Formula & Symmetry & System & Theory & Remark & Result \\
\hline
BaSrZr$_2$O$_6$ & Pmm2, no. 25 & - & HSE03 & - & calculated E$_g$ 4.43 eV \\
MoS2 & - & sheet & HSE06 hybrid DFT & - & conduction band minimum below the vacuum level 4.11 eV \\
ordered ZnSe$_{0.8}$Te$_{0.2}$ & I$\bar{4}$m2, no. 119 & shear strain of +3% between the [110] and [001] directions & AM05 & - & directional harmonic mean hole mass ⟨1/m$_h$*⟩⁻¹ 0.267 m₀ \\
ordered CdS$_{0.5}$Se$_{0.5}$ & R3m, no. 160 & shear strain of +3.6% between the [11$\bar{2}$0] and [0001] directions & vdW-DF2 & doubtful: the gap is so narrow that the bands may be inverted & directional harmonic mean hole mass ⟨1/m$_h$*⟩⁻¹ 0.127 m₀ \\